AgCuPdSb (P3m1, No. 156); GGA-PBEsol (remark: doubtful); mean Fermi velocity 7.232 10⁵ m/s
1T-palladium ditelluride; LDA (remark: doubtful); mean Fermi velocity 6.087 10⁵ m/s
ordered PtSb0.5As0.5 (P-6m2, No. 187), (0001) in-plane biaxial strain of -1%; GGA-PBE (remark: doubtful); mean Fermi velocity 6.533 10⁵ m/s
IrRu3 (Pmm2, No. 25), biaxially strained by +4.5% in the (001) plane, cell otherwise fixed; GGA-PBEsol (remark: doubtful); mean Fermi velocity 4.766 10⁵ m/s
SnPb (Fm-3m); GGA-PBE (remark: doubtful); mean Fermi velocity 14.26 10⁵ m/s
TaNbP2 (P-6m2); optB88-vdW (remark: doubtful); mean Fermi velocity 2.890 10⁵ m/s
PbGe (P63mc); GGA-PBEsol (remark: doubtful); mean Fermi velocity 4.724 10⁵ m/s
CuPd3 (Cmmm, No. 65), same cell size and shape as Ni3Cu; LDA (remark: doubtful); mean Fermi velocity 4.687 10⁵ m/s
NiPt (Pmmn, No. 59); r²SCAN (remark: doubtful); mean Fermi velocity 3.283 10⁵ m/s
Bi2SiZn (P4/mmm, No. 123); GGA-PBEsol (remark: doubtful); mean Fermi velocity 9.546 10⁵ m/s
AuCu3-type ScIn3 (Pm-3m); GGA-PBE (remark: doubtful); mean Fermi velocity 5.725 10⁵ m/s
ordered CoGe0.5Si0.5 (P4/mmm, No. 123), under an applied pressure of 8 GPa; GGA-PBEsol (remark: doubtful); mean Fermi velocity 3.502 10⁵ m/s
AuEu2Pt (Fm-3m, No. 225); GGA-PBEsol; mean Fermi velocity 2.227 10⁵ m/s; largest spin moment on one atom 6.513 μB
Bi (Pmma), started as Pmma; r2SCAN+D3(BJ); mean Fermi velocity 16.01 10⁵ m/s
MnTe (P63/mmc); GGA-PBE; mean Fermi velocity 3.288 10⁵ m/s; largest spin moment on one atom 4.221 μB [measured: ordered moment = 5 μB (NiAs type, for Mn)]
ordered HfGa0.5Al0.5 (Cmmm, No. 65), (010) in-plane biaxial strain of -1%; LDA (remark: doubtful); mean Fermi velocity 4.542 10⁵ m/s